Calculated properties

compound & space group & system & theory & result & experiment \\
\hline
tetragonal FeTe & - & - & LDA & mean density of states in a window of roughly ±0.4 eV centred on E$_F$ 0.628 states/eV per atom; spin polarization near the Fermi level 25.88 %; maximum spin magnetic moment on a single atom 2.463 μ_B & ordered moment = 2 μB (for Fe) \\
VBiS$_4$ & P-6m2, hexagonal & Sn at the Bi position (Sn$_\text{Bi}$), 1/4 substitution & PBE+D3(BJ) & mean density of states in a window of roughly ±0.4 eV centred on E$_F$ 0.653 states/eV per atom; spin polarization near the Fermi level -9.00 %; total spin moment m$_s$ of the cell 2.128 μ_B; maximum spin magnetic moment on a single atom 0.625 μ_B & - \\